Calculated properties

a-InGaZnO4 cooled at a rate of 270 × 10¹² K/s, Ga atom (bonded to 4 O; 3.60 Å from the defect) at interstitial H (charge +1; as a hydroxyl; nearest metals Ga at 2.3 Å, Zn at 2.5 Å, Zn at 2.7 Å, In at 2.8 Å and In at 3.5 Å) by r²SCAN (remark: not checked against measurements; a learned potential made the glass; includes a lasting rearrangement of the glass; without the cell's charged background, about 0.2 eV higher per unit of positive charge; with the core hole its sign may differ) -> initial-state Ga 1s core-level binding energy shift relative to the Ga average in the defect-free film -0.14 eV, ΔEB(Ga 1s, initial state) with respect to the same site in the defect-free cell 0.00 eV